We ran rev-vdW-DF2 on Al(CH₂CHCH₂)(CH₃)* dissociation to Al(CH₃)* + CH₂CHCH₂* on Ni₂Al₃(10-11)-Al (remark: this method puts whole depositions too far uphill) and found that its reaction energy (each species adsorbed separately) is -0.65 eV.